DFT results

According to r2SCAN, at 300 K with vibrations, Sc2ZrS5 (space group C2/m) has an equilibrium volume at room temperature (r2SCAN + phonons) of 22.85 Å^3/atom.